Simulation summary

crystal, system, functional, result
reaction intermediate for Ga–N bond cleavage by F⁻ in Ga(OH)F(H2O)-NHGa(OH)2(H2O) (GaN cluster model) in aqueous solution, "3 further explicit waters, etchant at 1 mol/L, a path on which the metal first binds the new group; at this point: with the bond whole and a new group other than water on the metal", B3LYP-D4/C-PCM, Ga-N distance (bond to the leaving group) 1.944 Å
GaN model cluster Ga(OH)F(H2O)-NHGa(OH)2(H2O) at the second transition state of its gallium–nitrogen bond scission by HF in aqueous medium, "3 further explicit waters, etchant at 1 mol/L, a path on which the metal first binds the new group; at this point: Ga-N breaks", B3LYP-D4/C-PCM, Ga-N distance (bond to the leaving group) 3.060 Å; magnitude of the imaginary frequency 106 cm-1